Si(111):H with one H on every atop site, band of the umbrella of CH3 bonded to N (mixed with the antisymmetric deformation of CH3 bonded to N; 3 modes per cell) at the reacting site after the step Si-H* + Hf(NEtMe)4 → Si-Hf(NEtMe)3* + HNEtMe, in-plane cell area of 1.2 nm² | r2SCAN+rVV10 (remark: the product may have lower forms) | share of the named motion in the band: 73 %
SiO2(101) (α-cristobalite, 4.9 single silanols/nm²), band of the rock of CH3 bonded to C (the 2nd highest in wavenumber of 3 such; 2 modes per cell) at the reacting site after the step O-H* + Hf(NEtMe)4 → O-Hf(NEtMe)3* + HNEtMe, in-plane cell area of 1.6 nm² | r2SCAN+rVV10 (remark: the product may have lower forms) | share of the named motion in the band: 25 %